First-principles data

4H-carborundum, complex of a F dopant on a C site and interstitial O, 4H polytype, charge 0, Cs symmetry, local vibrational mode: the only one, an asymmetric Si-O-Si stretch by r2SCAN meta-GGA (remark: may lie within the host's longitudinal optical band) => harmonic frequency 1011 cm^-1, harmonic wavenumber for a supercell of 96 lattice sites with single-k-point sampling 1027 cm^-1, harmonic frequency ω with the defect oxygen atom labeled as ¹⁸O instead of ¹⁶O 973 cm^-1
bare (0001)-oriented Ru, band of the skeletal bend at C bonded to O, two Ru and W (mixed with the skeletal bend at C bonded to O and W; skeletal bend at W bonded to five C and four Ru; the highest in wavenumber of 3 such; one mode per cell) at the reacting site before the step W(CO)5* → W(CO)4* + CO* (earlier: W(CO)6 dissociates at its bond to CO), supercell cross-section 1.0 nm² by rev-vdW-DF2 (remark: such values missed their lab check in r2SCAN+rVV10) => harmonic vibrational frequency 507 cm^-1